{"formula": "ordered Hg0.75Mg0.25S0.5Se0.5", "sg": "Cmm2", "xc": "B1WC", "mean atomic volume [A^3/atom]": 26}
{"formula": "MgZn4O5", "sg": "I-4", "xc": "r2SCAN+D3(BJ)-ATM", "low-frequency dielectric constant": 8}
{"formula": "SrMn2Sb2", "sg": "P-3m1", "case": "biaxially strained by +2% in the (0001) plane, cell otherwise fixed", "xc": "HSE", "remark": "not the ground state; doubtful: it relaxed to a cell whose proportions differ from the given one's by over 8%", "maximum spin magnetic moment on a single atom [μ_B]": 4.721, "energy difference ΔE with respect to the unstrained lattice [meV per atom]": 7.971, "half-trace of the in-plane stress tensor (compression negative) [GPa]": 2.058}
{"formula": "ordered CdS0.6Te0.4", "sg": "I-4m2", "xc": "Stillinger-Weber (force field)", "elastic modulus C44 [GPa]": 33.43, "Hill-averaged Poisson ratio": 0.268, "longitudinal sound velocity vl (polycrystalline) [km s⁻¹]": 4.059, "polycrystalline transverse sound velocity [km s⁻¹]": 2.284, "θD from elastic constants [K]": 248.6}
{"formula": "Na2BeGeSe2S2", "sg": "C2", "xc": "PET-MAD-S 1.6 (machine-learned potential)", "bulk modulus K [GPa]": 37}
{"formula": "YAgS2", "sg": "P212121", "case": "at the lattice parameters of YAgSe2", "xc": "HSE", "remark": "doubtful; without LO-TO splitting", "highest optical phonon frequency at Γ [cm⁻¹]": 323}
{"formula": "Sc2Al", "sg": "I4/mmm", "xc": "r²SCAN", "phonon contribution to the basal-plane electrical resistivity at 300 K [μΩ-cm]": 36.76, "e-ph resistivity at 300 K (I ∥ c) [μΩ-cm]": 45.79, "e-ph coupling constant": 0.390, "electron mean free path (EMFP) at 300 K [nm]": 4.016}
{"formula": "Tl3In2Cl2Br3", "sg": "Cm", "xc": "r²SCAN", "formation energy [eV/atom]": -1.0}
{"formula": "VMo3Ru4", "sg": "P-6m2", "xc": "HSE", "remark": "doubtful", "elastic modulus C44 [GPa]": 96.63, "Hill-averaged Poisson ratio": 0.330, "longitudinal sound velocity vl (polycrystalline) [km s⁻¹]": 6.399, "polycrystalline transverse sound velocity [km s⁻¹]": 3.223, "θD from elastic constants [K]": 445.7}
{"formula": "LaYO3", "sg": "P3m1", "case": "1 + 1 superlattice", "xc": "r²SCAN", "computed band gap [eV]": 4.5}
{"formula": "CdSnAsSb", "sg": "R3m", "case": "uniaxial strain ε = +4.5% along [0001]", "xc": "r²SCAN", "mean atomic volume [A^3/atom]": 33}
{"formula": "ordered GaI0.5Cl0.5Br2", "sg": "P1", "xc": "PET-OMat-S+D3(BJ) (machine-learned potential)", "modulus of rigidity (Hill average) [GPa]": 8.61, "Hill-averaged Young's modulus [GPa]": 21.95, "Hill-averaged Poisson ratio": 0.275}
{"formula": "Mo3Sn", "sg": "P4/mmm", "xc": "r²SCAN", "wavenumber of the lowest-lying optical phonon at the Brillouin zone centre (negative if imaginary) [cm⁻¹]": -46.56}
{"formula": "GeSi5", "sg": "Imm2", "case": "uniaxial strain ε = +3% along [001]", "xc": "GFN1-xTB (tight binding)", "mean atomic volume [A^3/atom]": 23}
{"formula": "B2 CoGa", "sg": "Pm-3m", "case": "+1% uniaxial strain along [001]", "xc": "GGA-PBEsol", "wavenumber of the lowest-lying optical phonon at the Brillouin zone centre (negative if imaginary) [cm⁻¹]": 241.5}
{"formula": "CsTaOBr2Cl2", "sg": "C2", "xc": "GGA-PBEsol", "one-third of the trace of the high-frequency dielectric tensor": 3.920, "directionally averaged long-wavelength refractive index": 1.980}
{"formula": "FePtPdCu", "sg": "F222", "xc": "PBEsol+DMFT", "computed band gap [eV]": 0.0}
{"formula": "TiCuSi2", "sg": "P4/nmm", "xc": "GGA-PBEsol", "mean atomic volume [A^3/atom]": 13}
{"formula": "ZnPb5Se6", "sg": "C2/m", "case": "at the lattice parameters of CdPb5Se6", "xc": "SOGGA11-X", "computed direct band gap [eV]": 2.918}
{"formula": "NiPtAl2", "sg": "P4/mmm", "case": "at the lattice parameters of RuPtAl2", "xc": "GGA-PBEsol", "magnetization M [μ_B/atom]": 0.0}
{"formula": "GaAl3BAs5", "sg": "R3m", "case": "(0001) in-plane biaxial strain of -0.75%", "xc": "HSE", "wavenumber of the lowest-lying optical phonon at the Brillouin zone centre (negative if imaginary) [cm⁻¹]": 51.92}
{"formula": "ZrAuZn4", "sg": "P6/mmm", "xc": "HSE", "DOS within ~0.2 eV of EF [states/eV per atom]": 0.331}
{"formula": "MgNbRuNi", "sg": "F-43m", "xc": "GGA-PBEsol", "wavenumber of the lowest-lying optical phonon at the Brillouin zone centre (negative if imaginary) [cm⁻¹]": 172.1, "e-ph coupling constant": 0.505, "electron mean free path (EMFP) at 300 K [nm]": 2.973}
{"formula": "ordered Zr3ZnAl0.5In1.5", "sg": "I4mm", "xc": "PET-OMAD-S (machine-learned potential)", "bulk modulus K [GPa]": 101}